Computed values

At the r²SCAN level, CaYCu2Sn2 in P-3m1 shows an enthalpy of formation of -0.56 eV/atom.
According to r²SCAN, Ag2Mg3F8 in C2/m has a r2SCAN E_g w/o SOC of 3.00 eV.
According to r2SCAN+rVV10, Ta2NbSe4S2 in P3m1 has an enthalpy of formation of -1.02 eV/atom.
At the HSE level, SbP4O12 in C2/c shows a calculated energy gap of 1.23 eV.
At the r²SCAN level, Ni3IrGa in P21/c shows an Ir-site μ_spin magnitude (incl. SOC) of 0.39 μB and a net spin magnetic moment including spin–orbit interaction of 1.65 μB per formula unit.
At the r²SCAN level, ZnIn2SnO6 in R3 shows an EFG tensor eigenvalue V_zz for Zn of 3.51 ×10²¹ V/m², a η_Q(Zn) of 0.00, an abs(C_Q) for Zn of 10.4 MHz, a highest zero-field quadrupole resonance frequency of the Zn nuclei of 3.11 MHz, an EFG tensor eigenvalue V_zz for Sn of 3.23 ×10²¹ V/m² and a η_Q(Sn) of 0.00.
At the r²SCAN level, Nb4Ir3Pt in P2/m shows an enthalpy of formation of -0.62 eV/atom.
According to r²SCAN, BaCuGaGe2 in I-4m2 has an absorptive part of the interband relative permittivity at 3 eV of 15 and an absorptive part of the interband relative permittivity at 5 eV of 8.3.
At the r²SCAN level, Cu2Cr3TaS8 in Pmna shows a largest spin magnetic moment in an atom-centered sphere of 2.74 μB and an energy by which the best altermagnetic configuration is favored over the best non-altermagnetic one of -11 meV per magnetic atom.
According to r²SCAN, CuZnTi(PO4)3 in R3c has an enthalpy of formation of -2.20 eV/atom.
At the r²SCAN level, La3CoRu in P21/m shows an atomic volume of 25.4 A^3/atom.
According to r2SCAN+rVV10, La3IrTe2 in Fddd has a DOS at E_F with SOC of 0.52 per eV per atom.
According to HSE, ScCr2GeS6 in R3 has a calculated energy gap of 0.00 eV.
According to r²SCAN, La3Ga3Si2 in Cmcm has a product of resistivity and electron mean free path along the least favourable axis of 30.4 ×10⁻¹⁶ Ω m².
According to r²SCAN, Ta5Mo4Pd in P4/mmm has a Drude plasma frequency of 4.56 eV, a Fermi-surface rms average of v_F of 4.68 ×10⁵ m/s, a λ × ρ_0 of 12.4 ×10⁻¹⁶ Ω m², a lowest plasma frequency ω_p of 3.97 eV, a plasma frequency along the direction where it is highest of 4.83 eV and a best-axis ρλ of 10.7 ×10⁻¹⁶ Ω m².
According to r²SCAN, Sr8PdAg2 in C2/m has a partial DOS of Sr 4d states at E_F per eV and Sr atom of 0.69, a partial DOS of Pd 4d states at E_F per eV and Pd atom of 0.046 and a partial DOS of Ag 4d states at E_F per eV and Ag atom of 0.022.
At the r²SCAN level, CoIr8 in I4/mmm shows a partial DOS of Co 3d states at E_F per eV and Co atom of 0.82 and a partial DOS of Ir 5d states at E_F per eV and Ir atom of 0.89.
At the r²SCAN level, AgPdTe in F-43m shows a Re ε_r at 633 nm wavelength of 1.4 and an ε_2 at 633 nm of 2.5.
According to r²SCAN, Sr2Zn4GaAl3 in P-4m2 has an unscreened free-carrier plasma energy ħω_p of 5.92 eV, a minimum Drude plasma frequency over polarization directions of 5.61 eV, a lowest-energy plasmon of 12.21 eV, a Q_LSP (−ε′/ε″) at 633 nm of 0.16, an absorptance averaged over the solar spectrum in the opaque limit of 36 % and a VLT (10 nm film) of 25 %.
At the HSE level, Sr3Co2O5Cl2 in Imm2 shows a calculated energy gap of 2.65 eV.
At the r2SCAN+rVV10 level, Sb3SeI7 in P3m1 shows a normalized first moment of the occupied I 5p projected density of states about the VBM of -1.81 eV.
According to r²SCAN, Ba2Pd3In4Sn in P-4m2 has an enthalpy of formation of -0.62 eV/atom.
According to r²SCAN, Mo2MnB2 in P4/mbm has an atomic volume of 10.7 A^3/atom.
According to r2SCAN shifted to the HSE06 gap, Li3CuS2 in Ibam has an optical absorption edge at 1 μm⁻¹ (direct transitions only) of 3.65 eV, a calculated absorption edge offset above E_g of 0.56 eV, an optical absorption edge at 10 μm⁻¹ (direct transitions only) of 4.23 eV, an absorption coefficient at 589 nm from direct transitions of 0.00 per μm and a maximum theoretical PV efficiency for a 0.5-micrometer-thick absorber (direct absorption only) of 1.2 %.